DFT results

When Sc2TiZn6 [P6/mmm] is calculated with r2SCAN, the Ti quadrupolar coupling magnitude is 23.9 MHz, the highest Ti NQR frequency is 5.13 MHz, the EFG V_zz (Zn) is 6.70 ×10²¹ V/m², the Zn quadrupolar asymmetry parameter η_Q is 0.03, the Zn quadrupolar coupling magnitude is 19.8 MHz and the highest Zn NQR frequency is 5.93 MHz.
When LaAgZnGe2 [I-4m2] is calculated with r2SCAN, the Ge quadrupolar coupling magnitude is 43.5 MHz and the highest Ge NQR frequency is 7.15 MHz.
We ran r2SCAN+rVV10 on Cs3CaIn3I8 [R-3m] and found that its Ca quadrupolar coupling magnitude is 0.248 MHz, its highest Ca NQR frequency is 0.053 MHz, its EFG V_zz (In) is 1.50 ×10²¹ V/m², its In quadrupolar asymmetry parameter η_Q is 0.35, its In quadrupolar coupling magnitude is 27.9 MHz and its highest In NQR frequency is 4.61 MHz.
We ran r2SCAN+rVV10 on Tl2USe2S2 [Immm] and found that its S quadrupolar coupling magnitude is 2.31 MHz and its highest S NQR frequency is 1.19 MHz.